Computed values

When CaNiIn4 [Cmcm] is calculated with TASK (remark: not checked against measurements), the resistivity–mean free path product for transport along a, constant-λ approximation is 12.5 ×10⁻¹⁶ Ω m², the resistivity–mean free path product for transport along b, constant-λ approximation is 21.8 ×10⁻¹⁶ Ω m², the (ρ₀λ)_c, constant mean free path is 17.0 ×10⁻¹⁶ Ω m² and the directionally averaged resistivity–mean free path product, constant-λ approximation is 16.3 ×10⁻¹⁶ Ω m². When Mg₃Pt [P6₃cm] (crystal structure from r2SCAN) is calculated with LAK, the resistivity–mean free path product for transport along a, constant-λ approximation is 14.8 ×10⁻¹⁶ Ω m², the (ρ₀λ)_c, constant mean free path is 13.4 ×10⁻¹⁶ Ω m² and the resistivity times electron mean free path (same λ for all states, from the directional mean of the conductivity) is 14.3 ×10⁻¹⁶ Ω m².